Relaxed structures from a DFT study of an O vacancy near the interface of Al2O3 on In-terminated InP(001)

They can include metastable forms and reference structures, such as a clean host or a free molecule. Learned potentials proposed many of the starting structures, and made any amorphous part.

A periodic cell (Al116H4In112O195P96, charge +2), relaxed in HSE06:
523
Lattice="11.8136 11.8136 0 -11.8136 11.8136 0 0.3338 0.4991 31.6408" pbc="T T T"
In -5.38 17.566 0.037
O -3.949 10.806 0.104
O 7.923 10.823 0.142
In -2.831 14.89 0.149
In -2.8 3.055 0.212
In 2.735 3.321 0.244
In -0.305 6.313 0.175
In 0.466 11.887 0.163
In -0.369 18.213 0.222
In 2.802 15.002 0.302
In -5.736 11.848 0.412
In 6.079 11.83 0.455
In -8.901 9.066 0.794
In -2.911 9.193 0.894
In 8.923 9.223 1.012
In 2.91 9.091 1.137
P 4.523 16.513 1.544
P 4.506 4.758 1.552
P 1.504 1.655 1.739
P -1.501 4.654 1.703
P -4.537 7.425 1.673
P -4.4 13.591 1.685
P 7.428 13.571 1.715
P -1.516 16.473 1.686
P 7.308 7.482 1.819
P 10.683 10.784 1.825
P 1.381 19.26 1.815
P 1.332 7.39 1.904
P -7.31 10.591 1.925
P -1.227 10.744 1.893
P 1.509 13.484 1.882
P 4.56 10.647 2.084
In -5.915 15.087 3.136
In 0.035 3.164 3.169
In -2.994 6.087 3.222
In 3.064 6.061 3.247
In -2.875 12.126 3.219
In 9.002 12.115 3.204
In 0.002 15.02 3.203
In 5.912 15.069 3.16
In 3.062 17.883 3.187
In -5.864 8.971 3.282
In -8.847 12.124 3.314
In -2.952 17.898 3.277
In 0.082 20.95 3.312
In 5.976 8.998 3.414
In 0.016 9.101 3.352
In 2.97 12.139 3.433
P -4.354 10.553 4.643
P -1.431 1.78 4.745
P -4.431 4.644 4.73
P 1.54 4.606 4.685
P -7.39 7.583 4.742
P -1.495 7.573 4.71
P 7.522 10.582 4.689
P -7.293 13.577 4.696
P -1.462 13.598 4.747
P -4.435 16.452 4.738
P 1.546 16.454 4.674
P -1.434 19.418 4.697
P 4.414 7.586 4.801
P 1.538 10.55 4.808
P -10.244 10.581 4.784
P 4.54 13.6 4.756
In -5.827 12.044 6.147
In 0.046 0.264 6.197
In -2.921 3.216 6.221
In 3.015 3.182 6.206
In -5.869 6.14 6.212
In 0.061 6.129 6.153
In 5.952 6.132 6.236
In -2.913 9.102 6.189
In 8.944 9.098 6.204
In 0.023 12.08 6.191
In 6.011 12.053 6.177
In -2.934 15.026 6.238
In 3.005 15.024 6.215
In 0.08 17.961 6.162
In -8.795 9.105 6.251
In 2.996 9.103 6.291
P 1.533 1.724 7.681
P -1.42 4.692 7.667
P 4.469 4.665 7.696
P -4.392 7.638 7.667
P 1.491 7.612 7.694
P 7.437 7.642 7.671
P -7.303 10.601 7.671
P -1.436 10.584 7.661
P 4.512 10.607 7.68
P 10.397 10.591 7.675
P -4.388 13.516 7.685
P 1.525 13.538 7.67
P 7.442 13.535 7.692
P -1.415 16.511 7.662
P 4.473 16.492 7.69
P 1.52 19.44 7.681
In 0.054 3.214 9.145
In -2.887 6.182 9.139
In 0.055 15.026 9.143
In -2.882 17.992 9.144
In 3.007 17.973 9.15
In 2.998 6.156 9.155
In -5.849 9.118 9.155
In 0.031 9.124 9.163
In 5.968 9.119 9.16
In -8.796 12.068 9.151
In -2.884 12.061 9.157
In 3.011 12.075 9.152
In 8.927 12.065 9.16
In -5.851 15.013 9.162
In 5.961 15.023 9.157
In 0.047 20.93 9.154
P -1.413 1.739 10.629
P -4.364 4.704 10.612
P 1.506 4.71 10.63
P -7.317 7.617 10.617
P 4.488 7.626 10.624
P -10.303 10.612 10.619
P -4.361 10.584 10.624
P 1.521 10.607 10.635
P 7.442 10.596 10.63
P -1.404 13.547 10.631
P -7.334 13.552 10.637
P 4.47 13.568 10.634
P -4.362 16.514 10.617
P 1.518 16.519 10.62
P -1.416 19.455 10.642
P -1.436 7.652 10.65
In 2.969 20.895 12.029
In 0.048 0.273 12.131
In -2.88 3.24 12.082
In 2.99 3.237 12.077
In -5.814 6.178 12.115
In 0.054 6.191 12.129
In 5.988 6.177 12.114
In -2.925 9.11 12.133
In 2.985 9.09 12.078
In 8.91 9.115 12.104
In -5.802 12.099 12.076
In 0.071 12.096 12.146
In 5.978 12.104 12.083
In -2.865 15.057 12.087
In 3.002 15.072 12.093
In 0.064 17.982 12.127
P -7.318 10.547 13.421
P 4.488 10.579 13.495
P 1.504 1.817 13.584
P -1.446 4.729 13.599
P 4.49 4.681 13.565
P 7.477 7.627 13.612
P 1.524 7.662 13.63
P -1.444 10.597 13.581
P 10.351 10.608 13.584
P -4.34 13.603 13.556
P 7.447 13.607 13.553
P 1.521 13.66 13.615
P -1.41 16.513 13.619
P 4.511 16.515 13.583
P 1.514 19.495 13.591
P -4.363 7.621 13.659
In -8.741 12.06 14.827
In 3.064 12.114 14.915
In 3.022 6.138 15.04
In -5.887 9.183 14.998
In 6.022 9.207 14.991
In -2.87 12.136 15.033
In 8.869 12.103 15.036
In -5.866 15.017 15.047
In 3.049 18.034 14.998
In 0.001 3.284 15.096
In -0.083 9.051 15.098
In 5.97 15.034 15.074
In -2.817 18.012 15.143
In -0.084 20.873 15.082
In -2.84 6.179 15.187
In 0.016 15.085 15.178
P 1.407 10.787 16.332
P 1.472 22.561 16.278
P 4.595 7.626 16.444
P -4.474 10.737 16.428
P -7.131 13.247 16.395
P 7.373 10.713 16.545
P 4.708 13.303 16.481
P 10.31 13.611 16.54
P 1.624 4.639 16.602
P -1.389 13.507 16.634
P -4.353 16.428 16.575
P 1.681 16.585 16.583
P 4.489 19.501 16.562
P -1.254 7.465 16.731
P 7.425 16.452 16.662
P -1.248 19.281 16.703
In 2.949 9.18 17.427
In -2.982 9.052 17.52
In -8.795 14.582 17.63
In 3.106 14.771 17.632
In 8.91 9.033 17.712
In 2.857 21.028 17.688
In 0.226 0.519 17.834
In 6.317 6.417 17.907
In -5.581 6.439 17.98
In 0.355 12.293 18.135
In -2.981 14.838 18.102
In 8.798 14.847 18.183
In -5.645 12.096 18.336
O 1.499 7.985 18.357
In 6.109 12.094 18.461
O -4.536 8.08 18.588
O 7.266 8.062 18.629
In 1.272 18.032 18.626
O 1.233 20.076 18.618
In 1.051 6.004 18.676
O 1.501 13.921 18.747
O 1.496 1.876 18.845
O -3.947 13.15 19.071
O -7.421 15.202 19.051
O 7.8 13.209 19.193
O 2.616 10.22 19.302
O 4.195 15.4 19.277
H -2.305 15.816 19.35
H -2.212 3.971 19.394
O -3.188 10.17 19.358
O -0.383 22.933 19.379
O -9.211 10.21 19.519
O 8.376 10.246 19.493
O 3.072 6.009 19.689
Al 1.31 9.03 19.742
O -7.298 12.591 19.704
Al 0.635 21.422 19.686
O -6.202 10.246 19.779
O 5.508 10.202 19.821
O 4.345 12.55 19.758
Al 4.381 4.879 19.93
Al 6.98 9.227 19.937
Al -4.706 9.271 19.888
O -5.989 17.718 19.912
O -1.087 20.663 19.869
O -0.41 9.252 20.014
O -0.218 11.7 20.048
O 0.661 16.485 19.982
O 5.773 17.796 20.002
O 3.003 18.149 20.002
O 0.784 4.37 20.113
Al 1.128 14.772 20.224
Al 4.268 16.88 20.224
Al 9.909 10.52 20.319
Al -1.703 10.579 20.304
Al 3.915 10.895 20.316
Al -7.8 10.979 20.285
Al 1.064 2.657 20.358
Al -7.083 14.165 20.615
O 0.024 6.838 20.689
Al 4.336 14.117 20.74
Al -3.747 13.237 20.86
O -5.32 14.369 20.903
Al 7.941 13.224 20.984
O -0.324 14.218 21.048
O -0.465 2.186 21.072
O 2.269 8.367 21.104
O 6.208 14.041 21.146
Al 2.96 6.801 21.239
O -2.231 12.207 21.284
O 2.544 14.707 21.275
O 0.602 19.006 21.308
O -4.72 8.243 21.388
O 7.106 8.169 21.412
O 9.668 12.111 21.42
O -7.492 15.815 21.433
Al 0.414 5.377 21.496
Al 6.112 6.654 21.515
Al -0.836 8.252 21.498
Al 0.509 17.292 21.52
O 0.519 21.575 21.53
O 2.351 2.493 21.616
Al -5.716 6.76 21.579
O -2.237 9.518 21.635
Al 2.591 18.897 21.642
Al -0.798 20.223 21.566
Al -0.362 12.499 21.718
O -3.057 14.8 21.728
O 8.508 14.807 21.747
O 4.649 15.865 21.69
O 9.539 9.698 21.89
O -8.622 11.074 21.936
O 3.162 10.654 22.013
O -4.48 12.037 22.047
Al -1.587 3.167 22.104
O 4.465 6.826 22.148
O 7.298 11.945 22.111
O -7.26 13.214 22.223
Al -1.395 15.016 22.205
Al -4.681 15.428 22.153
Al 6.604 15.488 22.187
O 4.411 18.66 22.219
O 2.058 5.606 22.254
Al 11.203 12.558 22.305
O 4.241 13.018 22.35
O 2.111 17.278 22.318
O -0.972 4.789 22.428
O -0.894 16.705 22.383
O -4.895 17.171 22.471
Al 2.969 3.982 22.646
O -2.004 7.312 22.571
O 1.244 12.685 22.601
Al -8.919 12.76 22.572
O 6.8 17.258 22.595
Al 1.865 21.879 22.593
Al -3.37 8.546 22.661
O 0.324 8.983 22.693
Al 2.141 9.248 22.655
Al 3.029 15.748 22.699
O -1.894 19.234 22.655
Al -3.403 20.339 22.722
O -10.709 12.43 22.76
Al 5.918 12.855 22.788
Al -5.759 12.825 22.915
O 2.507 20.226 22.876
Al -2.801 11.473 22.965
Al 2.862 12.129 23.015
Al 8.899 11.303 23.074
O -0.924 11.418 23.156
O -0.906 2.193 23.466
O -5.118 14.425 23.53
Al -1.674 5.973 23.635
O -0.786 14.152 23.581
O 6.414 14.453 23.625
Al -1.583 17.799 23.64
O 1.436 3.706 23.8
O 2.834 8.032 23.791
O -3.343 9.978 23.837
O 10.706 11.461 23.753
O 4.084 4.645 23.881
O 1.626 15.47 23.9
Al 4.064 18.15 23.903
Al 1.038 1.989 24.034
Al 3.695 6.449 23.951
O -4.227 7.687 23.994
O 8.318 9.874 23.974
Al -0.07 10.156 23.974
Al 1.016 13.796 24.027
O -4.27 19.372 23.998
O 4.087 16.377 24.079
O -2.901 12.847 24.164
O 8.665 12.839 24.16
Al -4.556 17.683 24.187
Al -4.689 6.029 24.334
O 1.743 10.242 24.272
O 1.403 21.879 24.313
O -8.981 13.254 24.367
O -2.893 16.886 24.367
O -2.978 5.171 24.476
O -0.215 6.327 24.595
O -5.583 12.209 24.596
O 6.021 12.163 24.564
O 2.778 12.951 24.602
O -0.173 18.125 24.64
O 2.501 18.355 24.708
Al -4.375 13.488 24.812
Al 7.195 13.458 24.846
Al 1.292 17.038 24.794
Al 2.187 20.228 24.762
Al 1.042 5.077 24.892
O 5.172 6.684 24.907
O 5.382 18.626 24.897
Al 10.175 13.24 25.051
Al -0.016 22.609 25.072
Al -1.515 13.475 25.19
Al 7.98 8.788 25.337
Al -3.732 8.938 25.281
Al 2.302 8.854 25.274
O 0.222 1.158 25.376
O 2.512 5.871 25.387
O -0.878 9.545 25.405
Al -6.815 16.483 25.411
O -5.042 16.544 25.424
O 6.177 9.418 25.535
O 0.266 13.254 25.523
Al 5.047 16.062 25.488
O 6.729 16.49 25.467
O -5.532 9.514 25.668
O -1.089 21.329 25.684
O -2.454 7.579 25.774
O -2.512 19.268 25.803
O -1.686 3.16 25.899
Al -3.349 4.03 25.873
Al -0.567 7.729 25.897
Al -3.28 15.933 25.94
Al -0.61 19.541 25.911
O 3.543 20.507 25.883
Al 5.976 11.106 26.006
Al -8.118 13.286 25.969
Al 5.251 8.036 26.07
Al -5.759 11.215 26.07
Al 3.653 13.022 26.14
O -7.203 14.838 26.131
O -1.529 15.209 26.05
Al -6.547 8.127 26.177
O -3.895 14.285 26.229
O 1.113 19.983 26.214
O 7.728 14.224 26.293
O 4.657 14.533 26.254
O 1.129 8.245 26.408
O 3.602 8.607 26.422
O 1.283 16.247 26.445
O 0.908 4.231 26.453
O 9.637 12.114 26.496
O -2.081 12.296 26.555
O -7.256 11.893 26.666
O 4.478 11.595 26.764
O -3.247 9.739 26.867
Al -1.568 10.504 26.872
Al 0.754 0.988 27.044
O 8.281 9.545 26.977
Al 9.837 10.364 27.046
O 4.375 16.965 26.991
O 0.412 22.916 26.961
Al 2.525 5.041 27.132
O 4.417 5.351 27.057
O -5.103 7.292 27.144
Al 0.749 12.742 27.089
Al -0.558 3.579 27.22
O -0.833 6.474 27.199
Al -2.613 6.601 27.233
O -9.428 13.298 27.213
Al -0.223 15.434 27.214
O 6.404 7.438 27.322
O 0.226 11.134 27.27
O 6.861 11.95 27.345
O -0.769 18.334 27.272
Al -2.536 18.4 27.332
O -3.113 4.918 27.436
O -4.902 12.085 27.411
O 2.395 13.183 27.406
Al 2.543 19.963 27.394
O -3.242 16.828 27.488
Al 8.327 12.965 27.562
Al -3.412 13.102 27.65
Al 2.639 16.738 27.57
Al 2.478 8.012 27.807
Al -7.059 15.479 27.89
O 4.318 19.488 27.921
O -0.369 1.965 27.956
Al 4.863 15.181 27.992
O 1.821 6.351 28.108
O -0.234 13.843 28.087
Al 5.661 17.962 28.069
O 2.005 18.3 28.123
Al -4.087 8.857 28.233
O 3.006 3.765 28.337
Al 5.421 6.32 28.355
Al 7.435 8.718 28.375
O -1.044 9.38 28.395
O -1.12 21.302 28.441
Al -6.439 12.231 28.514
O 6.238 16.236 28.483
Al 0.166 6.071 28.555
O -5.667 9.559 28.597
Al 5.352 11.825 28.577
O -6.959 13.918 28.639
O 3.187 15.461 28.629
Al 0.318 18.021 28.593
O 1.967 21.326 28.597
Al 0.376 22.182 28.576
O -3.004 7.429 28.697
O 4.016 7.485 28.673
O 5.875 9.72 28.682
O 4.893 13.617 28.7
O 8.755 14.335 28.74
O -5.756 16.466 28.71
O -3.037 19.237 28.728
O -0.247 4.37 28.819
Al 0.344 10.321 28.803
O -3.429 14.48 28.805
O 0.117 16.261 28.784
O 1.895 9.429 28.927
Al -8.776 13.739 28.89
Al 7.967 15.905 28.881
O 9.144 11.954 28.97
Al -4.034 16.07 28.961
O -2.601 12.167 29.086
Al 3.098 13.505 29.085
O -8.144 11.918 29.23
Al 10.472 13.104 29.321
Al -6.7 8.42 29.353
O 3.633 11.741 29.4
Al -1.119 13.033 29.447
O -0.046 23.576 29.638
Al -1.803 8.365 29.684
Al 5.024 8.538 29.652
O -3.305 9.549 29.741
Al -1.889 20.218 29.711
O -6.001 6.836 29.792
O -0.39 7.06 29.818
O 8.329 9.459 29.794
Al -8.833 10.441 29.762
O -0.343 18.968 29.837
O 6.118 7.173 29.941
O -0.036 11.677 29.923
Al -3.776 11.202 29.994
O -5.394 11.99 29.995
O 1.685 2.108 30.056
Al 2.892 10.369 30.087
Al 8.019 11.135 30.056
O 6.441 11.934 30.058
Al 0.527 3.457 30.163
O 1.731 13.829 30.207
Al 0.642 15.247 30.207
O -7.777 9.197 30.462
O -3.733 4.707 30.571
O -3.743 16.671 30.647
O -0.948 2.439 30.706
O -0.912 14.344 30.698
O 4.051 9.272 30.845
H -7.608 14.865 30.815
H 4.314 14.525 31.062
O 1.249 4.698 31.172
O -9.767 10.763 31.21
O 1.392 16.453 31.218
O -1.405 8.468 31.422
O -1.512 20.273 31.446
In -5.116 6.118 31.547
O 2.028 10.764 31.541
In -10.999 12.405 31.536
